Compound & Space group & System & Theory & Remark & Result \\
\hline
Lu2VAsO8 & I-4m2 & - & SevenNet-l3i5 (machine-learned potential) & - & shear modulus (VRH average) 55.53 GPa; E$_{VRH}$ 146.7 GPa; elastic stiffness constant C$_{11}$ 239.9 GPa; elastic stiffness constant C$_{12}$ 51.57 GPa; elastic stiffness constant C$_{13}$ 91.05 GPa; elastic stiffness constant C$_{33}$ 299.9 GPa \\
cubic Zn$_3$PbTe$_4$ & P$\bar{4}$3m, cubic & - & TPSSh & - & calculated smallest valence-to-conduction band gap at the same k-point 1.699 eV \\
ZrCu3S4 & P-43m & - & LDA & - & cell volume per atom 19.5 Å³/atom \\
monoclinic AlAcLi$_2$Se$_3$S & Cm, monoclinic & - & PBEsol & - & cell volume per atom 22.5 Å³/atom \\
orthorhombic Ti$_3$O & Cmmm, orthorhombic & - & r2SCAN & - & calculated band gap E$_g$ 0.00 eV \\
tetragonal In$_2$MgSe$_4$ & I$\bar{4}$, tetragonal & - & r2SCAN & without LO-TO splitting & highest phonon wavenumber at q = 0 (without LO–TO splitting) 287 cm⁻¹ \\
rhombohedral Al$_4$CdAs$_4$S & R3m, rhombohedral & +0.75% biaxial strain in the (0001) plane & r2SCAN & - & energy difference ΔE with respect to the unstrained lattice 1.200 meV/atom; avg. in-plane stress (+ = tension) 1.141 GPa \\
KRbLaYTe4 & P2/m & +1.6% biaxial strain in the (001) plane & SOGGA & without LO-TO splitting & highest phonon wavenumber at q = 0 (without LO–TO splitting) 160 cm⁻¹ \\